First-principles data

Compound, Space group, Theory, "Magnetic ions' share of the states at the poorer edge of the gap by DMFT, taken as 0 if there is no gap or a wide band sets it [%]"
MnNi2, "I41/amd, no. 141", PBEsol+DMFT at 600 K with a fixed double counting, 0.00